Calculated properties

r²SCAN+U run on Ce₄AmO₉ [Imm2, no. 44] finished: mean Bader charge (Ce) = 2.36 e, mean Bader charge (Am) = 2.03 e, mean Bader charge (O) = -1.27 e
r²SCAN+rVV10 run on ordered Sn₀.₅Ge₀.₅Se [P2₁/m, no. 11] finished: hole density of states mass = 0.96 m_e, effective density of valence states at 300 K = 2.4e+19 per cm³, distance to the next valence band = 0.33 eV